Calculated properties

crystal & space group & system & method & remark & surface energy σ [J m⁻²] \\
\hline
NaAg2Y3F12(10-12) slab & P3, trigonal & - & DFT-r2SCAN & - & 0.67 \\
ZrTiW2N5(0001) slab & R3m, rhombohedral & - & DFT-r2SCAN & - & 0.99 \\
rhombohedral PbZrO3(11-26) slab & R3c, rhombohedral & - & DFT-r2SCAN & - & 1.08 \\
CoSi3P3(20-1) slab & Cm, monoclinic & spin-paired calculation & DFT-r2SCAN & may be polar & 1.39 \\
CoNi(01-15) slab & R-3m, rhombohedral & - & DFT-r2SCAN & - & 2.28 \\
Ti2RuPd2 & I4/mmm & (107) surface & DFT-r2SCAN & - & 2.09 \\
Cu6Al19S32(001) slab & Cm, monoclinic & - & DFT-r2SCAN & - & 0.34 \\
MgPd5Te(112) slab & P4/mmm, tetragonal & - & DFT-PBEsol & - & 1.25 \\
Ca3CrN3 & Cmcm & (100) surface & DFT-r2SCAN & - & 1.23 \\
Y2Be2MnSi2O10(010) slab & P21/c, monoclinic & - & r2SCAN+U & - & 1.36 \\
Ta6Ni16Ge3Si4(101) slab & I4/mmm, tetragonal & spin-paired calculation & DFT-r2SCAN & - & 2.32 \\
Ti3Ir2C2(0001) slab & R-3m, rhombohedral & - & DFT-r2SCAN & - & 1.29 \\
Cs2PbSe2 & P21/c & (001) surface & r2SCAN+rVV10 & - & 0.29 \\
Mn2Cr5SbO12(001) slab & P-1, triclinic & - & r2SCAN+U & - & 1.40 \\
NbPd2 & I4/mmm & (001) surface & DFT-r2SCAN & - & 2.12 \\
anti-CdI2-type Ti2O(01-12) slab & P-3m1, trigonal & - & DFT-r2SCAN & - & 2.00 \\
TiSi2O6(110) slab & Pbcn, orthorhombic & - & DFT-r2SCAN & - & 0.55 \\
NaNdS2(10-14) slab & R-3m, rhombohedral & - & r2SCAN+rVV10 & - & 0.59 \\
Li4Ta3NbO12(10-11) slab & R3, rhombohedral & - & DFT-r2SCAN & - & 1.28 \\
V4Mo3Tc & I4/mmm & (101) surface & DFT-r2SCAN & - & 3.31 \\
Nb16Sn5C12(0001) slab & P-6m2, hexagonal & - & r2SCAN+rVV10 & - & 0.57 \\
KSrBiMoO6(110) slab & Pna21, orthorhombic & - & DFT-r2SCAN & - & 0.38 \\
Mn2Ti3O8(100) slab & P4332, cubic & - & DFT-r2SCAN & - & 0.99 \\
TiW2MnFe5Al3(001) slab & I-4m2, tetragonal & spin-paired calculation & DFT-r2SCAN & may be polar & 3.41 \\